With rSCAN, we obtain for LiPtF6 in R-3 a density of states within about 0.2 eV of the Fermi level of 0.937 states/eV per atom. With DFT (PBEsol), we obtain for Li3Hf2Ir3B in R3m a density of states within about 0.2 eV of the Fermi level of 0.637 states/eV per atom. With DFT (PBEsol), we obtain for NiCoAl in F-43m (biaxially strained by -0.75% in the (001) plane) a density of states within about 0.2 eV of the Fermi level of 1.565 states/eV per atom, a mean Fermi velocity of 1.637 10⁵ m/s, a spin polarisation near the Fermi level of -65.78 % and a largest spin moment on one atom of 0.699 μB. With DFT (PBEsol), we obtain for Ru2PtAgAl in I4mm (+3% uniaxial strain along [110]) a density of states within about 0.2 eV of the Fermi level of 1.096 states/eV per atom and a uniaxial stress, positive in tension of 5.340 GPa.